Computed values

## reaction Hf(cyclo[C(CH2)CHCHCHCH])(MeCp)* → Hf(MeCp)* + cyclo[C(CH2)CHCHCHCH]* on Hf/N-terminated HfN(100)
rev-vdW-DF2 results
remark: this method puts whole depositions too far uphill; an adsorbate's ring lies on the surface, and has nearly left its metal
surface reaction energy ΔE, each adsorbate in its own cell: 0.79 eV

## homogeneous gas-phase silylation step MoOCl3 + SiH2Cl2 → MoO(SiHCl2)Cl2 + HCl
CCSD(T)//ωB97X-D3(BJ) results
remark: not checked against measurements; its basis overbinds saddles with such heavy atoms, so the barrier is probably too low
Δ‡H at 298 K (doublet PES, referenced to separated reactants): 109.0 kJ mol⁻¹

## rutile GeO2:Ta (P42/mnm) with Ta_Ge on 4.17% of Ge sites, 1.5×10²¹ cm⁻³, periodic array of neutral dopants, at the undoped r2SCAN lattice, no spin-orbit coupling
DFT (r2SCAN) results
remark: not checked against measurements; dopant states pin the Fermi level, so the carrier count is an estimate
M_rms·V_cell for dopant scattering of electrons (q = 0.73 Å⁻¹, states 1.54 eV from E_c): 26 eV Å³

## uncovered (111) face of aluminum, surface Al atom (bonded to 9 Al, and to O of the adsorbate; 0.2 Å above the adsorbate-free surface's top heavy atom; one of 2 alike) beside intact adsorbed hexafluoroacetylacetone (enol), coverage 0.91 per nm²
PBEsol ΔSCF on r²SCAN+rVV10 geometries results
remark: its lab check passed, but had no case like this
Al 2p3/2 core-level binding energy relative to E_F (calibrated against one experimental peak): 72.97 eV
Al 2p3/2 relative binding energy (substrate line set to zero): 0.33 eV

## vanadium(III) nitride (P-6m2), point defect Sn(i)
PBEsol on r²SCAN geometries results
remark: not checked against measurements; it pushes an atom of V off its site
Sn defect formation energy (reference: elemental bulk Sn): 15.81 eV

## one In adatom at the triangular-microfaceted B step of the Ir(111) surface
transition-state theory on r²SCAN+rVV10 results
remark: this method missed its lab check on barriers; the program warned about an electronic state; only a scale, as the barrier is under 3 kT
jump rate per path over the step edge to the lower terrace at 400 °C: 6.5e+10 s⁻¹

## surface-hydroxylated anatase TiO2(001) (4.7 OH_t/nm²), Cl atom (bonded to Si) of intact adsorbed SiHCl3, coverage 0.78 per nm²
HSE06 ΔSCF on r²SCAN+rVV10 geometries results
remark: not checked against measurements; the real surface's full reconstruction is left out
Cl 2p3/2 core-level shift (CLS) from the line of Cl bound to Si in gas-phase SiHCl3: -1.40 eV

## Al6Re (Cmcm), N(i)-V(Al) pair, vacancy on the 8g Al site, in a hole beside the vacant site
DFT (r2SCAN) results
remark: not checked against measurements
defect formation energy relative to the lowest-energy N site at the Al-rich limit where a native defect becomes spontaneous: 2.37 eV
defect formation energy relative to the lowest-energy N site at the Re-rich limit where a native defect becomes spontaneous: 1.86 eV
formation energy relative to the most stable N site, at the midpoint of the chemical potential range: 2.08 eV

## breakdown of Al(CH3)3* into Al(CH3)2* and CH3* on an Mo(110) surface carrying a preadsorbed Cl layer of 5.3 atoms per nm², 1.12 nm² cell
harmonic transition-state theory on RPBE//rev-vdW-DF2 results
remark: an adsorbed state may be short-lived; the layer rearranges into a higher form than its reference, and a lower one may exist; may be too fast, as any rise to the separated fragments isn't counted; the reactant is unbound in this method, so this means little
log10 of the forward rate constant in s⁻¹ at 200 °C: 13.0
log10 of the forward rate constant in s⁻¹ at 300 °C: 13.1
log10 of the forward rate constant in s⁻¹ at 400 °C: 13.1

## amorphous In-Zn mixed oxide with a molar In-to-Zn ratio of 1:2, Zn atom (with a share of the trapped electrons; neighbours O at 1.99, 2.00 and 2.44 Å; nearest metal Zn at 2.41 Å; 1.46 Å from the defect) at an O vacancy with one H 2.9 Å away (charge -1; as H on metal; the missing O was bonded to 1 In and 3 Zn; the metals nearest to the vacant site are Zn at 1.5 Å, Zn at 1.6 Å, Zn at 1.9 Å, In at 2.7 Å and In at 2.9 Å)
DFT (r2SCAN) results
remark: not checked against measurements; a learned potential made the glass; metals trap two of the electrons, and in HSE06 such forms are almost never as stable as charge +1; without the cell's charged background, about 0.2 eV higher per unit of positive charge; with the core hole its sign may differ
Zn 1s XPS binding energy shift (initial-state approximation) referenced to the mean of all Zn sites in the defect-free film: 1.37 eV
Zn 1s binding energy shift in the initial-state approximation, relative to the same atom without the defect: 1.17 eV

## Si0.5Ge0.5(100), with OH on each dimer's Si and H on its Ge, on alternate sides of the row, band of the antisymmetric C-H stretch of CH3 bonded to Si (6 modes per cell) at the reacting site after the step O-H* + SiMe3(NMe2) → O-SiMe3* + HNMe2, 1.2 nm² cell
DFT (PBEsol) results
remark: not checked against measurements; one random arrangement of the alloy; the product may have lower forms; rough, from few k-points
infrared band strength per cell, summed over the two in-plane axes: 30 km/mol

## bare Ge(100), with buckled dimers (p(2×2)), N atom (bonded to 2 C and Sn; one of 2 alike) of intact adsorbed Sn(NMe2)4, coverage 0.78 per nm²
r²SCAN ΔSCF on r²SCAN+rVV10 geometries results
remark: not checked against measurements; at best metastable, as a reacted form is lower
N 1s core-electron binding-energy shift excluding final-state relaxation, relative to N coordinated by 2 C and Sn in gas-phase Sn(NMe₂)₄: 1.59 eV

## wurtzite GaN alloyed with Ca and Si at 16.7% and 16.7% of the cation sites, respectively, (0001) film at +2% biaxial strain, one quasi-random Ga32Ca8Si8N48 cell, lowest unconstrained path found for polarization reversal in 48 formula units
r²SCAN+rVV10 results
transition-state cell volume normalised by the number of cation sites: 24.32 Å^3
c/a ratio at the saddle point: 1.566
computed E_g (at the transition state): 1.64 eV

## amorphous SiO2 surface with 4.1 OH groups per nm², band of the C-C stretch of CH3 bonded to C (mixed with the N-C stretch of CH3 bonded to N; the higher in wavenumber of 2 such; one mode per cell) at the reacting site before the step O-H* + O-Hf(NEtMe)3* → (O)2Hf(NEtMe)2* + HNEtMe (earlier: Hf(NEtMe)4 binds at O-H and loses NEtMe as HNEtMe), 1.5 nm² cell
r²SCAN+rVV10 results
remark: such values missed their lab check in r2SCAN+rVV10; one small patch, and a learned potential made the glass
harmonic vibrational wavenumber ν̃: 1037 1/cm

## Al2O3-covered 4H-SiC(0001), O atom (bonded to 3 Al at 1.90 to 1.93 Å; 2.5 Å from the defect's centre; 2.1 Å into the amorphous Al2O3 from the interface at the C face (000-1) of 4H-SiC) at an O vacancy (charge 0; 2.1 Å into the amorphous Al2O3 from the interface at the C face (000-1) of 4H-SiC) in a stack
HSE06 ΔSCF results
remark: atoms' shifts narrowly missed their lab check; one small model of the interface
defect-induced shift in the O 1s binding energy of the same atom: -0.13 eV

## 10-cation-layer free-standing (0001) slab of hexagonal wurtzite GaN (P63mc), 2×2 cell, with 3 × (OH⁻ added on the positive face and H⁺ added on the negative face) per 35 Å² cell
one-shot HSE06 on r²SCAN+rVV10 orbitals and geometries results
remark: not checked against measurements; sensitive to the arrangement of H; the k-mesh can miss a band edge
EA (bulk band edge, positive polar face): 2.72 eV

## α-aluminum(III) oxide (R-3c), Ca(Al)-La(Al) pair, charge -1, atom: O with 2 Al at 1.78 to 1.89 Å, 1 La at 2.12 Å and 1 Ca at 2.24 Å, 2.1 Å from the defect
HSE06 ΔSCF on r²SCAN geometries results
remark: such values missed their lab check
O 1s XPS chemical shift relative to the defect-free host: -1.60 eV

## free-standing HfO2 slab (parent phase: polar orthorhombic Pca21, orientation: (010), cation layers: 6), polar axis c, 2×1 cell, bare, doped with 1 La for Hf and 1 interstitial H per 53 Å² cell, dopants in the middle layers
r²SCAN+rVV10 results
remark: not checked against measurements
average change in bond vectors upon doping, cation layer 1 counted from the side whose vacuum level is higher before doping: 0.04 Å
average change in bond vectors upon doping, cation layer 2 counted from the side whose vacuum level is higher before doping: 0.10 Å
average change in bond vectors upon doping, cation layer 3 counted from the side whose vacuum level is higher before doping: 0.18 Å
average change in bond vectors upon doping, cation layer 4 counted from the side whose vacuum level is higher before doping: 0.29 Å
average change in bond vectors upon doping, cation layer 5 counted from the side whose vacuum level is higher before doping: 0.34 Å
average change in bond vectors upon doping, cation layer 6 counted from the side whose vacuum level is higher before doping: 0.21 Å

## bixbyite In2O3 (Ia-3), C on O's site, net spin 1 μB at charge +5 and 0 μB at charge +4, in a metastable form at charge +4
HISS results
remark: it has rearranged away from the named sites; one charge is never the lowest (negative U); the same atoms are lower as another defect; an unsure charge correction
mass-weighted displacement ΔQ between charge states +5 and +4: 4.57 amu^½ Å
largest atom displacement on changing charge state, +5/+4: 0.33 Å

## hydrogen interstitial (H_i) in a-In-Si-Zn-O with In:Si:Zn = 3:1:2
DD-PBE0 results
remark: a learned potential made the glass; the activation energy is too high, to judge by measurements on In-Ga-Zn oxides
SD across samples of the long-range migration barrier (from the deepest site), charge +1: 0.13 eV

## ordered Hf0.5Zr0.5O2 (Pc), Ga(Hf)-H(i) pair, an ordered alloy, in its lowest form at each charge
hybrid DFT (HSE06) results
remark: not checked against measurements
P_min (q = -2, E_F at VBM), lowest principal value of the elastic dipole tensor P_ij (P > 0 for expansion): 0.3 eV
middle eigenvalue of the elastic dipole tensor, charge state -2, E_F at the valence band maximum (positive for lattice expansion): 4.9 eV
P_1 in the -2 charge state for E_F = E_v (elastic dipole principal values ordered P_1 ≥ P_2 ≥ P_3, positive for dilatation of the crystal): 8.7 eV

## gas-phase dissociation YCl3(thf) → YCl3 + THF, thf: tetrahydrofuran
PBE0-D3(BJ)//ωB97X-D3(BJ) results
remark: not checked against measurements
BDE(0 K): 1.55 eV

## the reaction Ni(dmap)2* → Ni(dmap)* + dmap* on Al/Ni-terminated NiAl(110) precovered with 1.2 dmap per nm², 1.64 nm² cell, dmap: 1-dimethylamino-2-propoxide
r²SCAN+rVV10//rev-vdW-DF2 results
remark: the same calculation in rev-vdW-DF2 missed its lab check on clean surfaces' barriers; the layer has a lower arrangement that the search missed; the search may have missed a lower arrangement of the layer; DFT didn't follow the whole path
activation energy from the adsorbed reactant: 0.12 eV

## Y/Ta co-doped tetragonal HfO2 (P42/nmc) with 6.25% Y and 6.25% Ta on the cation sites, clamped to the polar phase's (001) plane at -2% biaxial strain, in its own lowest orientation, one quasi-random Hf28Y2Ta2O64 cell
HSE06 on r²SCAN+rVV10 geometries results
remark: not checked against measurements; the tetragonal cell is distorted, and is tetragonal only on average
HOMO offset relative to the polar Pca2_1 film, with levels aligned at the anions: -0.11 eV
lowest unoccupied level relative to that of the polar Pca21 film, aligned at the anions: 0.09 eV

## unpassivated In0.5Ga0.5As(110) surface, etch step *GaCl + HCl(g) → *GaCl-Cl + H (on 1 As), where Cl is shared with In (HCl splitting its H-Cl bond; once the site has reacted with 1 HCl), 1.46 nm² cell
rev-vdW-DF2//r²SCAN+rVV10 results
remark: not checked against measurements; the alloy is an ordered stand-in
E_ads of the reactant (negative if bound): -0.70 eV
energy of reaction (infinitely separated reactants to product): -0.36 eV

## reaction Al(N(CH3)2)2(Cp)* → Al(N(CH3)2)2* + (Cp)* on Al-terminated D023-ZrAl3(110)
harmonic transition-state theory on r²SCAN+rVV10//rev-vdW-DF2 results
remark: the same calculation in rev-vdW-DF2 missed its lab check on barriers
log10 of the forward rate constant in s⁻¹ at 200 °C: 7.5
log10 of the forward rate constant in s⁻¹ at 300 °C: 8.4
log10 of the forward rate constant in s⁻¹ at 400 °C: 9.1
log10 of the site-normalized backward rate constant in s⁻¹ at unit coverages, 300 °C: 5.3
log10 of the reactive sticking probability at 300 °C: 0.0

## monoclinic gallium sesquioxide, Fe(Ga)-Zn(Ga) pair, in its lowest form at each charge
hybrid DFT (HSE06) results
remark: the spin is unsure; the supercell may bias an open shell's anisotropy; not checked against measurements
P_min (q = +1, E_F at VBM), lowest principal value of the elastic dipole tensor P_ij (P > 0 for expansion): -2.3 eV
middle eigenvalue of the elastic dipole tensor, charge state +1, E_F at the valence band maximum (positive for lattice expansion): -1.0 eV
P_1 in the +1 charge state for E_F = E_v (elastic dipole principal values ordered P_1 ≥ P_2 ≥ P_3, positive for dilatation of the crystal): 1.1 eV

## a-InGaZnO (In:Ga:Zn = 2:1:2), In atom (with a share of the trapped electrons; neighbours O at 2.28, 2.29, 2.34 and 2.42 Å; H at 2.30 Å; nearest metal Zn at 2.81 Å; 1.68 Å from the defect) at an O vacancy with one H 2.1 Å away (charge -1; as H on metal; the missing O was bonded to 3 In and 1 Zn; the metals nearest to the vacant site are Zn at 1.7 Å, In at 1.7 Å, In at 2.1 Å, In at 2.6 Å and Zn at 3.6 Å)
DFT (r2SCAN) results
remark: such values missed their lab check, which had only other elements; a learned potential made the glass; it may ionize in a larger cell; metals trap two of the electrons, and in HSE06 such forms are almost never as stable as charge +1
quadrupole coupling constant C_Q of ¹¹⁵In: -232 MHz
η_Q: 0.36

## the intermediate in the aqueous cleavage of the Si-N bond of Si(NH2)3-NH2 (a cluster model of silicon nitride) by OH⁻, no further explicit waters, etchant at 1 mol/L, associative path; at this point: adduct
B3LYP-D4/C-PCM results
d(Si–N) for the bond to the leaving group: 1.771 Å
new Si–O bond length: 1.852 Å
angle between the newly formed bond and the leaving-group bond: 87 degrees

## hafnon (hafnium(IV) silicate), point defect Re(Hf)
r²SCAN with HSE06 band edges results
highest stable charge state: 3 e

## dissociation of adsorbed CNH2 into adsorbed CNH and H on the Al/Ru-terminated RuAl(110) surface
optB88-vdW//rev-vdW-DF2 results
remark: not checked against measurements
surface reaction energy ΔE, each adsorbate in its own cell: 0.09 eV

## amorphous Ga-Zn mixed oxide with a molar Ga-to-Zn ratio of 5:1, Ga atom (neighbours O at 1.82, 1.87, 1.94, 1.95 and 2.05 Å; nearest metal Ga at 2.85 Å; 3.02 Å from the defect) at an O vacancy (charge +2; the missing O was bonded to 3 Ga; nearest metals Ga at 2.6 Å, Ga at 2.7 Å, Ga at 2.8 Å, Ga at 3.0 Å and Ga at 3.4 Å)
LAK on r²SCAN geometries results
remark: such values missed their lab check; a learned potential made the glass; the sign means little, as η is near 1
⁷¹Ga C_Q: -14.2 MHz
η_Q: 0.89